DFT results

[rev-vdW-DF2//r2SCAN+rVV10] clean Si(001)-2×1, neutral P atom on Si's site, 2.36 nm² cell (remark: r2SCAN+rVV10 missed its lab check): ΔE_seg (L9 → L1, surface layer), <0 favourable = -0.92 eV, segregation energy from layer 9 to layer 2, negative if favorable = -0.33 eV, ΔE_seg (L9 → L3, trough site between dimer rows), <0 favourable = -0.01 eV, E(layer 3, under a dimer row) − E(layer 9) = -0.44 eV, ΔE_seg (L9 → L4, trough site between dimer rows), <0 favourable = -0.06 eV, E_seg(9→4), site below a dimer row, negative = favourable = -0.46 eV
[RPBE//r2SCAN+rVV10] chlorine-passivated germanium (001) surface with 2×1 periodicity, neutral Si atom on Ge's site, slab model with a 1.28 nm² lateral cell (remark: r2SCAN+rVV10 missed its lab check): ΔE_seg (L9 → L1, surface layer), <0 favourable = -0.31 eV, segregation energy from layer 9 to layer 2, negative if favorable = 0.02 eV, ΔE_seg (L9 → L3, trough site between dimer rows), <0 favourable = 0.03 eV, E(layer 3, under a dimer row) − E(layer 9) = -0.03 eV, ΔE_seg (L9 → L4, trough site between dimer rows), <0 favourable = 0.04 eV, E_seg(9→4), site below a dimer row, negative = favourable = -0.04 eV
[RPBE//r2SCAN+rVV10] bare Si(001)-(2×1) surface, biaxial strain +1.5%, neutral Sb atom on Si's site, slab model with a 2.44 nm² lateral cell (remark: r2SCAN+rVV10 missed its lab check): ΔE_seg (L9 → L1, surface layer), <0 favourable = -1.51 eV, segregation energy from layer 9 to layer 2, negative if favorable = -0.46 eV, ΔE_seg (L9 → L3, trough site between dimer rows), <0 favourable = -0.37 eV, E(layer 3, under a dimer row) − E(layer 9) = -0.13 eV, ΔE_seg (L9 → L4, trough site between dimer rows), <0 favourable = -0.31 eV, E_seg(9→4), site below a dimer row, negative = favourable = -0.22 eV
[RPBE//r2SCAN+rVV10] hydrogen-terminated Si(001)-2×1 surface, in-plane strain −3.0% (positive = tensile), neutral C atom on Si's site, slab model with a 2.22 nm² lateral cell (remark: r2SCAN+rVV10 missed its lab check): ΔE_seg (L9 → L1, surface layer), <0 favourable = -0.77 eV, segregation energy from layer 9 to layer 2, negative if favorable = -0.54 eV, ΔE_seg (L9 → L3, trough site between dimer rows), <0 favourable = 0.28 eV, E(layer 3, under a dimer row) − E(layer 9) = -0.53 eV, ΔE_seg (L9 → L4, trough site between dimer rows), <0 favourable = 0.21 eV, E_seg(9→4), site below a dimer row, negative = favourable = -0.40 eV
[r2SCAN+rVV10] chlorine-passivated germanium (001) surface with 2×1 periodicity, neutral C atom on Ge's site, slab model with a 1.28 nm² lateral cell (remark: this method missed its lab check): ΔE_seg (L9 → L1, surface layer), <0 favourable = 0.16 eV, segregation energy from layer 9 to layer 2, negative if favorable = -0.45 eV, ΔE_seg (L9 → L3, trough site between dimer rows), <0 favourable = 0.38 eV, E(layer 3, under a dimer row) − E(layer 9) = -0.42 eV, ΔE_seg (L9 → L4, trough site between dimer rows), <0 favourable = 0.27 eV, E_seg(9→4), site below a dimer row, negative = favourable = -0.35 eV
[RPBE//r2SCAN+rVV10] (2×1) phase of H-capped Si(001), neutral Pb atom on Si's site, simulation box cross-sectional area: 2.36 nm2 (remark: r2SCAN+rVV10 missed its lab check): segregation energy from the ninth atomic layer to the top atomic layer (negative if favourable) = -0.24 eV, segregation energy from the ninth atomic layer to the second atomic layer (negative if favourable) = -0.31 eV, segregation energy from the ninth atomic layer to the third atomic layer (between the dimer rows) (negative if favourable) = -0.35 eV, segregation energy from the ninth atomic layer to the third atomic layer (under a dimer row) (negative if favourable) = 0.05 eV, segregation energy from the ninth atomic layer to the fourth atomic layer (between the dimer rows) (negative if favourable) = -0.28 eV, segregation energy from the ninth atomic layer to the fourth atomic layer (under a dimer row) (negative if favourable) = 0.19 eV
[HSE06-D3(BJ)//r2SCAN+rVV10] chlorine-passivated germanium (001) surface with 2×1 periodicity, neutral P atom on Ge's site, slab model with a 1.28 nm² lateral cell (remark: r2SCAN+rVV10 missed its lab check; its electronic state is in doubt): ΔE_seg (L9 → L1, surface layer), <0 favourable = 0.21 eV, segregation energy from layer 9 to layer 2, negative if favorable = -0.24 eV, ΔE_seg (L9 → L3, trough site between dimer rows), <0 favourable = 0.11 eV, E(layer 3, under a dimer row) − E(layer 9) = -0.25 eV, ΔE_seg (L9 → L4, trough site between dimer rows), <0 favourable = 0.05 eV, E_seg(9→4), site below a dimer row, negative = favourable = -0.18 eV